Calculated properties

Compound; Space group; Theory; Result
(201) KSrBi surface; Pnma; r2SCAN+rVV10; E_surf 0.48 J/m²
RbBePO₄; Pna2₁; r²SCAN; magnetic moment 0.00 Bohr magnetons per atom
HfTaCN; P4/mmm; isotropic Eliashberg theory in r2SCAN; superconducting transition temperature from isotropic Eliashberg theory 11.9 K
LiGa₂SnSb; P-4m2; r²SCAN; "theoretical density 5.28 g cm⁻³; formation energy with respect to competing phases 44 meV atom⁻¹; cohesive energy Ec 2.85 eV per atom; density of states at the Fermi energy 0.01 per eV per atom"